At the r2SCAN level, the (100) surface of Pd3As (space group I-4) (ending in Pd over As) shows a half the trace of the surface stress tensor (tensile positive) of 1.5 N/m.